DFT results

r2SCAN on r2SCAN+rVV10 geometries predicts that a C atom (in C2H5; bonded to 3 H and C; one of 2 alike) of reacted GaEt3 (split into C2H5Ga (on Pt) and 2 × C2H5 (on Pt)) on bare (111)-oriented platinum surface (coverage 0.94 per nm²) (remark: other products may be lower) has a Bader charge on C in the ground state of -0.01 e, a final-state Bader charge of C, including the core-hole charge of -1.12 e and a change in adsorbate Bader electron population from the ground state to the core-hole state (overestimates electron transfer) of 0.55.
r2SCAN on r2SCAN+rVV10 geometries gives a C atom (in C2F3O2; bonded to 2 O and C) of the adsorbed product of the step OH* + CF3COOH → O2CCF3* + H2O on OH-covered β-Ga₂O₃(010) (terminal hydroxyl density 5.8 nm⁻², bridging hydroxyl density 5.8 nm⁻²) (coverage 0.73 per nm²) (remark: the product may have lower forms) a Bader charge on C in the ground state of 1.71 e.
r2SCAN on r2SCAN+rVV10 geometries gives a C atom (bonded to H, 2 C and Ru; one of 4 alike) of intact adsorbed Ru(EtCp)2 on bare (100)-oriented copper surface (coverage 0.99 per nm²) (remark: partly dissociated, with a bond stretched by over 18%) a Bader charge on C in the ground state of -0.03 e.
r2SCAN on r2SCAN+rVV10 geometries gives a C atom (in C9H24HfN3; bonded to 3 H and N; one of 3 alike) of the adsorbed product of the step Hf(NEtMe)4 → Hf(NEtMe)3* + NEtMe* on fully dehydroxylated α-quartz SiO₂(0001) face with surface siloxane bridges (coverage 0.70 per nm²) (remark: the product may have lower forms) a Bader charge on C in the ground state of 0.39 e, a final-state Bader charge of C, including the core-hole charge of -0.75 e, a change in adsorbate Bader electron population from the ground state to the core-hole state (overestimates electron transfer) of 0.11 and a peak-to-peak variation of the initial-state carbon 1s shift among like atoms of 0.28 eV.